TiN in Fm-3m, cubic, substitutional Sc on the Ti site / r2SCAN / QTAIM atomic charge q(Sc) 1.77 e / magnetic moment on the Sc atom 0 μB / closest Sc-N contact 2.16 Å
RuSi in Pm-3m, cubic, substitutional Sc on the Ru site / r2SCAN / QTAIM atomic charge q(Sc) 1.40 e / magnetic moment on the Sc atom 0 μB / relaxation volume ΔV_rel 9.1 Å^3 / closest Sc-Si contact 2.64 Å / closest Sc-Ru contact 2.90 Å
cubic Sc2O3, substitutional F on the O site complexed with substitutional F on the O site, defect charge of 0 / r2SCAN / Bader charge on a single Sc atom at 3.0 Å from the defect centre 2.08 e / Bader charge on a single O atom at 3.0 Å from the defect centre -1.38 e / Bader charge on a single Sc atom at 3.1 Å from the defect centre 1.90 e / Bader charge on a single O atom at 3.2 Å from the defect centre -1.39 e / Bader charge on a single Sc atom at 3.7 Å from the defect centre 2.08 e / Bader charge on a single Sc atom at 4.0 Å from the defect centre 1.46 e
RuTi in Pm-3m, Sc migration by the vacancy mechanism, starting from Sc on Ru's site and a vacancy of Ru, whose lowest pair has Sc moved to Ti's site / r2SCAN (remark: a structure wasn't relaxed in its final electronic state) / q_Bader(Sc) at the transition state 1.35 e / Sc magnetic moment at the saddle point 0.09 μB / saddle-point relaxation volume 9.4 Å^3 / shortest Sc–Ru separation in the transition-state geometry 2.41 Å / shortest Sc–Ti separation in the transition-state geometry 2.74 Å
Rh in Fm-3m, cleavage through a sheet of Sc on Rh sites in the (111) plane, 4.0 Sc per nm² or 1 per 4 primitive cells of the plane, neutral cell, cut between atomic planes 2.19 Å apart, with Sc in the crystal before cleaving / r2SCAN (remark: r2SCAN probably overstates the clean faces' magnetism) / QTAIM atomic charge q(Sc) 1.56 e / closest Sc-Rh contact 2.687 Å / expansion perpendicular to the sheet 0.12 Å